KTlO2 (R-3m), (21-34) surface, ending in KTlO2 over KTlO2
functional: DFT-r2SCAN
surface energy: 0.60 J/m^2

(100)-oriented orthorhombic Bi2Co2NbSc surface (No. 31), Bi2Co2NbSc termination above Bi2Co2NbSc
functional: DFT-r2SCAN
surface energy: 1.53 J/m^2

(010)-oriented orthorhombic NdSeTe2 surface (No. 63), 2 Te termination above Nd
functional: r2SCAN+rVV10
surface energy: 0.19 J/m^2

Y3Rh2Si3 (Cmcm), (010) surface, ending in 2 Y over 2 Si
functional: DFT-r2SCAN
surface energy: 1.11 J/m^2

(110)-oriented rock-salt SYb surface (No. 225), half a layer of SYb termination above SYb
functional: DFT-r2SCAN
surface energy: 1.02 J/m^2

(20-21)-oriented hexagonal Ca2Ge3Pd surface (No. 191), PdGe3 termination above 4 Ca
functional: DFT-r2SCAN
surface energy: 0.88 J/m^2

(100)-oriented orthorhombic BaF6Te surface (No. 43), F termination above F and Ba
functional: DFT-r2SCAN
surface energy: 0.32 J/m^2

(10-11)-oriented trigonal Bi2Ca2Sr surface (No. 164), Ca termination above Bi
functional: r2SCAN+rVV10
surface energy: 0.52 J/m^2

(101)-oriented tetragonal Au2Tm surface (No. 139), Au termination above Tm
functional: DFT-r2SCAN
surface energy: 1.53 J/m^2

La3GaOS5 (Pnma), (101) surface, ending in LaGaS2 over S
functional: DFT-r2SCAN
surface energy: 0.98 J/m^2

Pr2Ta2O7Cl2 (C2/m), (010) surface, ending in Pr2Ta2O7Cl2 over Pr2Ta2O7Cl2
functional: DFT-r2SCAN
surface energy: 1.06 J/m^2

(11-21)-oriented hexagonal B2Ir3Lu surface (No. 191), half a layer of Ir termination above LuIr2B2
functional: DFT-r2SCAN
surface energy: 1.97 J/m^2

(10-1)-oriented monoclinic AgO3P surface (No. 14), O termination above Ag, PO2, O and P
functional: DFT-r2SCAN
surface energy: 0.34 J/m^2

beta-Zn2P2O7 (C2/m), (11-1) surface, ending in half a plane of O over half a plane of O and P
functional: DFT-r2SCAN
surface energy: 0.90 J/m^2

(0001)-oriented rhombohedral LiNO3 surface (No. 167), half a layer of Li termination above NO3
functional: DFT-r2SCAN
surface energy: 0.36 J/m^2

(010)-oriented monoclinic AgF2O6S2 surface (No. 14), half a layer of F termination above O, half a layer of O, S, S, O, O, 2 O (out of 3 O), half a layer of F and 2 Ag
functional: DFT-r2SCAN
surface energy: 0.20 J/m^2